According to DFT-HSE06, a Pb-on-W substitution in tungsten diphosphide (space group Cmc2_1) (1/12 substitution) has an average DOS within approximately ±0.4 eV of the Fermi level of 0.197 states/eV per atom. At the r²SCAN+D3(BJ) level, Zr substituting for Hf (site 1 of 3) in Hf5C4N (space group C2/m) (1 in 15) shows an average DOS within approximately ±0.4 eV of the Fermi level of 0.141 states/eV per atom. At the mBEEF level, Rb2AgPS4 (space group P-1) (remark: doubtful: it includes the strain energy of another functional's geometry) shows a formation energy per atom of -0.91 eV atom⁻¹. At the DFT-PBEsol level, the (100) facet of LaYSbO2 (space group I4mm) (7.8 Å slab) (remark: doubtful) shows an average DOS within approximately ±0.2 eV of the Fermi level of 0.237 states/eV per atom. According to SOGGA, chalcopyrite AgAlSe2 (space group I-42d) has a calculated largest spacing between adjacent energy levels near the Fermi level of 1.089 eV and a calculated HOMO-LUMO energy gap ΔEHL of 1.089 eV. Experiment gives it a band gap of 2.55 eV (chalcopyrite). At the DFT-PBEsol level, the (11-20) facet of CoAg3Cu2 (space group P3m1) (4.1 Å slab) shows a vacuum work function of 4.47 eV. According to DFT-HSE06, a neutral vacancy on the Ba sublattice in NaBa4CuC2O10 (space group I-42m) (36-atom host supercell) has a calculated largest spacing between adjacent energy levels near the Fermi level of 2.298 eV, a calculated HOMO-LUMO energy gap ΔEHL of 2.298 eV, a total spin moment per cell of 2 μB and a largest local magnetic moment (spin contribution) of 0.514 μB. According to DFT-PBEsol, LaLuCu2O6 (space group R32) has a formation energy per atom of -2.05 eV atom⁻¹.